Task: estimate the r²SCAN result for Ag2BaSe4Zr (P2).
Answer: net magnetic moment μ 0.0 μB per atom

Q: What does r²SCAN give for CoMnP2 (Pmc21)?
A: The net magnetic moment μ is 0.0 μB per atom.

Task: estimate the r²SCAN result for Be6CuMn2 (P-3m1).
Answer: net magnetic moment μ 0.0 μB per atom

Task: estimate the r²SCAN result for Nb2Mo2O11 (Imm2).
Answer: net magnetic moment μ 0.0 μB per atom

Task: estimate the GGA-PBE result for LiO2Tl (Pna21).
Answer: net magnetic moment μ 0.0 μB per atom

Task: estimate the r2SCAN+U result for CuNi2O3 (C2/m).
Answer: net magnetic moment μ 0.0 μB per atom

Q: What does LAK give for Mg2P2Sr (I4/mmm)?
A: The net magnetic moment μ is 0.0 μB per atom.

Q: What does GGA-PBE give for LaFe3Al (P4/nmm)?
A: The net magnetic moment μ is 0.0 μB per atom.

Q: What does r2SCAN+rVV10 give for As2CaPd2 (I4/mmm)?
A: The net magnetic moment μ is 0.0 μB per atom.

Q: What does r²SCAN give for Cd3Sm (I4/mmm) (remark: 4f moments left out)?
A: The net magnetic moment μ is 0.0 μB per atom.

Q: What does r2SCAN+rVV10 give for NiSiSr (P4/nmm)?
A: The net magnetic moment μ is 0.0 μB per atom.

Task: estimate the GGA-PBE result for BH6Sc (P-3).
Answer: net magnetic moment μ 0.0 μB per atom

Task: estimate the r2SCAN+U result for LiO5V4 (I4/m).
Answer: net magnetic moment μ 0.0 μB per atom

Q: What does HSEsol give for Mg4TeSe3 (I-42m)?
A: The net magnetic moment μ is 0.0 μB per atom.

Task: estimate the HSEsol result for Al2InP3 (Cmc21).
Answer: net magnetic moment μ 0.0 μB per atom

Q: What does r²SCAN give for Be5Fe7Si7 (I4mm)?
A: The net magnetic moment μ is 0.0 μB per atom.

Q: What does GGA-PBE give for Li2S3Si (Cmc21)?
A: The net magnetic moment μ is 0.0 μB per atom.

Task: estimate the r²SCAN result for CuFeS2Tl (Cc).
Answer: net magnetic moment μ 0.0 μB per atom

Task: estimate the r2SCAN+D3 result for Cd4GaSbTe4 (R3m).
Answer: net magnetic moment μ 0.0 μB per atom

Task: estimate the r²SCAN result for CuGa2YZr2 (Cmcm).
Answer: net magnetic moment μ 0.0 μB per atom

Task: estimate the GGA-PBE result for GeNiSc (Pnma).
Answer: net magnetic moment μ 0.0 μB per atom

Q: What does GGA-PBE give for B3CNb2Ta2 (Cmcm)?
A: The net magnetic moment μ is 0.0 μB per atom.

Q: What does r²SCAN give for protactinium tetrachloride (PaCl4) (I41/amd)?
A: The net magnetic moment μ is 0.0 μB per atom.

Task: estimate the r²SCAN result for RbSbSr (P4/nmm).
Answer: net magnetic moment μ 0.0 μB per atom